## H_i in a-InGaZnO4 (quench rate 270 K/ps), q = +1, hydroxyl with O–Ga = 1.85 Å and O–In = 2.21 Å, next O at 2.49 Å from H
r2SCAN meta-GGA results
remark: a learned potential made the glass; this method's wavenumbers just missed their lab check
ω(O-H), harmonic stretch: 3720 cm-1
R_O-H: 0.967 angstrom
net atomic charge of H from Bader analysis: 0.60 e

## OH-terminated SiO2(101) (α-cristobalite, single silanols, 4.9 OH nm⁻²), etch step (*O)3SiCl + H2O(g) → (*O)3Si(OH) + HCl(g) (H2O replacing Cl), simulation cell of 1.63 nm²
transition-state theory on HSE06-D3(BJ)//r2SCAN+rVV10 with a CCSD(T) cluster correction results
remark: r2SCAN+rVV10 missed its lab check on barriers; a higher saddle may lie on the way
log10 of the forward rate per vacant site (s⁻¹) from the gas at a reactant partial pressure of 1 Torr and 250 °C: -3.7
log10 of the forward rate per vacant site (s⁻¹) from the gas at a reactant partial pressure of 1 Torr and 600 °C: -1.5
log10(k/s⁻¹) for barrier crossing from the adsorbed state at 25 °C: -8.1
log10(k/s⁻¹) for barrier crossing from the adsorbed state at 250 °C: 0.5
log10(k/s⁻¹) for barrier crossing from the adsorbed state at 600 °C: 5.1

## pristine ruthenium (0001) substrate, Cl atom (bonded to 3 Ru of the surface; one of 2 alike) of the adsorbed product of the step TiCl3* → TiCl2* + Cl* (earlier: TiCl4 dissociates at its bond to Cl), surface concentration Γ = 0.99 nm⁻²
r2SCAN ΔSCF on r2SCAN+rVV10 geometries results
remark: its lab check passed, but had no case like this; the product may have lower forms
Cl 2p3/2 core-level binding energy (CLBE, Fermi-level reference, aligned to one measured peak): 198.85 eV